Compound & Symmetry & Method & Calculated smallest direct gap [eV] \\
\hline
TiLi$_{2}$N$_{2}$ & P-3m1 & HSE06 & 2.595 \\